1. orthorhombic DyScS3 (Pnma, No. 62): r²SCAN+rVV10 D_calc 4.82 g/cm3, ΔE vs. competing phases 3 meV atom⁻¹
2. cubic LiNiAu6 (Fm-3m, No. 225), (111) face: r2SCAN (remark: on the NiAu3 side of (111), with the saddle 0.12 eV below the gas) Ea(H2(g) dissociative adsorption, r2SCAN) 0 eV
3. CsCl-type LaAs: r²SCAN+rVV10 D_calc 6.87 g/cm3, ΔE vs. competing phases 382 meV atom⁻¹, atomisation energy per atom 5.10 eV atom⁻¹, DOS at EF 0.26 per eV per atom [measured: LaAs (Fm-3m): cohesive energy 1039 kJ/mol (heats of formation)]
4. tetragonal VGaAl2 (I-4m2, No. 119): r²SCAN+rVV10 bulk modulus B0 135 GPa